Computed values

Mo₄W (Fmmm, No. 69), under biaxial strain of -1% in the (001) plane
functional: GGA-PBE
maximum first-shell bond length around tungsten: 2.754 angstrom
out-of-plane strain normal to (001): 0.891 %